Crystal, Symmetry, Case, Functional, Remark, Result, experimental value
Mo3Ta13, "Amm2, no. 38", "neutral vacant Mo site (VMo) (next to 1 Mo and 7 Ta), Ta-rich limit, 32-atom supercell", PET-OMAD-S (machine-learned potential), -, formation energy 3.06 eV, -
MoS8WZr2, "Pmm2, no. 25", "neutral vacant S site (VS) (next to 2 Mo and 1 Zr), simulation box of 24 atoms", rVV10, -, "near-Fermi-level density of states (DOS, window half-width ≈ 0.4 eV) 0.547 states/eV per atom", -
Pd3Al, P4/mbm, "neutral Pd vacancy (13-fold site), 32-atom cell, Pd-rich", optB88-vdW, doubtful: it includes the strain energy of another functional's geometry, formation energy 1.26 eV, -
Ag3Cu3P2S8, P1, "Hg substituting for Cu (site 2 of 3), 1 in 6", DFT-r2SCAN, -, net spin magnetic moment per cell 0.974 μB; max. atomic spin moment m_s 0.213 μB, -
Sc5Sn3, "P6_3/mcm, no. 193", "Ga at the Sn position (GaSn), 1 out of 12", PET-MAD-S 1.6 (machine-learned potential), -, substitution energy 0.39 eV, -
NbS8Ta2W, "Pmm2, no. 25", "Br at the S position (BrS) (site 4 of 4), 1 out of 32", rVV10, -, "near-Fermi-level density of states (DOS, window half-width ≈ 0.4 eV) 0.526 states/eV per atom", -
Cl5RbSn2, "Fmmm, no. 69", "Au at the Sn position (AuSn), 1 out of 8", DFT-HSE06, -, computed widest band gap in the vicinity of the Fermi level 2.716 eV; net spin magnetic moment per cell 1 μB; max. atomic spin moment m_s 0.237 μB, -
Br6CsSbSr, "P312, no. 149", "neutral vacant Br site (VBr), 27-atom simulation cell, with respect to the elemental phases", vdW-DF-cx, doubtful: it includes the strain energy of another functional's geometry, formation energy 2.98 eV, -
CNTa2, "P-6m2, no. 187", "Ti at the Ta position (TiTa) (site 1 of 4), 4.17% Ti substitution", DFT-PBEsol, -, "near-Fermi-level density of states (DOS, window half-width ≈ 0.4 eV) 0.527 states/eV per atom", -
InSb3Se6, "P2_1/m, no. 11", "(010) face, t_film = 8.2 Å", DFT-HSE06, -, computed band-gap energy 1.66 eV, -
Al2Ti, "Pmmn, no. 59", "(010) face, t_film = 3.7 Å", DFT-PBEsol, -, workfunction 3.85 eV, -
MgAs2O6, P-31m, -, r2SCAN+D3(BJ), -, computed band-gap energy 4.10 eV, -
Ag3BaSb2, "C2/m, no. 12", "(110) face, t_film = 8.8 Å", r2SCAN+SOC, -, workfunction 3.45 eV, -
Br4CaLi2, "C2/m, no. 12", "(110) face, t_film = 8.1 Å", HISS, -, computed band-gap energy 6.15 eV, -
CHf3N4Zr2, "I4mm, no. 107", "P at the C position (PC), 1 out of 5", r2SCAN+SOC, doubtful: it includes the strain energy of another functional's geometry, substitution energy 1.81 eV, -
AuClFrI2, "I4/mmm, no. 139", "(100) face, t_film = 12.2 Å", DFT-HSE06, -, computed band-gap energy 1.57 eV, -
VMoC, P3m1, "(11-20) surface, 5.9 Å film", DFT-HSE06, -, computed band-gap energy 0.00 eV, "bulk VMoC (hexagonal): band gap = 0 eV (a metal, no gap)"
BaO6RuV, "P312, no. 149", "(11-20) face, t_film = 5.1 Å", DFT-r2SCAN, not the ground state, magnetization M 0.11 μB/atom, -
RhGa4, P-421c, "(001) surface, 9.7 Å film", PBEsol+DMFT, -, computed band-gap energy 0.00 eV, -
Cl3TlZn, "C2/m, no. 12", "(001) face, t_film = 4.9 Å", DFT-PBEsol, -, electron affinity (EA) 2.79 eV, -
TiNb3C2N2, I4/mmm, -, DFT-HSE06, -, "near-Fermi-level density of states (DOS, window half-width ≈ 0.4 eV) 0.340 states/eV per atom", -
CCuHf3, "Cmcm, no. 63", -, DFT-r2SCAN, -, cell parameter a 3.317 Å; lattice parameter b 11.21 Å; lattice parameter c 8.816 Å; theoretical density 12.38 g/cm^3; average nearest-neighbour interatomic distance 2.360 Å; minimum interatomic distance 2.265 Å, -
Ti3Ta4VC4, P3m1, "Nb substituting for Ti (site 1 of 3), 1 in 12", DFT-HSE06, -, "near-Fermi-level density of states (DOS, window half-width ≈ 0.4 eV) 0.416 states/eV per atom", -
AsSe5Y6, "C2/m, no. 12", "Cl at the Se position (ClSe) (site 2 of 3), 1 out of 15", DFT-r2SCAN, -, cell parameter a 7.064 Å; lattice parameter b 12.25 Å; lattice parameter c 7.072 Å; ⟨d⟩ from the doped site to its 6 NNs 3.015 Å; atomic volume change ΔΩ/Ω_0 -0.261 %, -